Computed values

PBEsol gives Sr₅Te₂S₂Se (No. 12) a static ε_r of 12.4.
PET-OMat-S (machine-learned potential) predicts that ordered Hf₀.₂₅Ti₀.₇₅Sn₂ (No. 89) has a polycrystalline shear modulus in the Voigt-Reuss-Hill approximation of 28.56 GPa, an E_VRH of 73.83 GPa, a Γ-point frequency of the computational cell's topmost phonon branch of 242.2 1/cm, an isotropic Poisson ratio (VRH) of 0.292, an isotropic aggregate V_P of 3.599 km/s and a shear sound speed (polycrystalline) of 1.950 km/s.